- rock-salt MgO: r2SCAN (remark: doubtful) a-axis length 4.204 Å, mean NN distance 2.102 Å; vs experiment: a = 4.213 Å (face-centred cubic)
- Co$_2$PdNi$_2$ (I4mm), (110) facet, 5.3 Å slab: r2SCAN magnetic moment per atom 1.18 μB per atom